r²SCAN on HSE06 geometries gives yttrium-site aluminum in bixbyite yttria (charge -1, spin 1/2, on the Y site with 6 O at a mean 2.28 Å, about C1 symmetry, nucleus: Y with 6 O at 2.22 to 2.47 Å, with the most spin) (remark: hardly checked against measurements for such a metal; the orbital term is left out, and may be large; the isotropic part lacks core polarization) an A_iso(⁸⁹Y) of -59.9 MHz and a ⁸⁹Y dipolar hyperfine coupling constant T (A∥ = A_iso + 2T) of -3.23 MHz.